Calculations on the (11-20) surface plane of AuNiSbSn (P3m1) (film thickness 8.2 Å) with PBEsol yield an electronic DOS in a window of about ±0.2 eV centered on the Fermi energy of 0.608 states/eV per atom.